β-Si3N4(0001) with 6.0 NH2 and 6.0 NH per nm², band of the antisymmetric N-H stretch of weakly hydrogen-bonded NH2 bonded to Si (2 modes per cell) at the reacting site after the step N-MoF5* + NH3 → N-MoF4(NH2)* + HF (earlier: MoF6 binds at N-H and loses F as HF; one surface proton had also moved), 1.5 nm² cell / r²SCAN+rVV10 (remark: such values missed their lab check in r2SCAN+rVV10; the product may have lower forms; rough for a hydrogen-bonded group) / Morse estimate of the anharmonic vibrational wave number 3444 cm⁻¹
(-111) facet of monoclinic HfO2 hydroxylated to 2.3 terminal and 2.3 bridging OH sites per nm², band of the O-H stretch of hydrogen-bonded OH bonded to two Hf (one mode per cell) at the reacting site before the step O-H* + InMe3 → O-InMe2* + CH4, 1.3 nm² per periodic cell / r²SCAN+rVV10 (remark: such values missed their lab check in r2SCAN+rVV10; rough for a hydrogen-bonded group) / Morse estimate of the anharmonic vibrational wave number 2813 cm⁻¹